DFT results

Crystal, Case, Functional, Remark, Energy change on moving the solute from a substitutional site in bulk HfO2 to the most stable segregation site [eV]
lanthanum replacing Hf at the (-111) twin boundary in monoclinic HfO2, "q = -1, 1 solute atom per 1.32 nm²", DD-PBE0, not checked against measurements; no finite-size charge correction; the two grains differ in potential, -1.23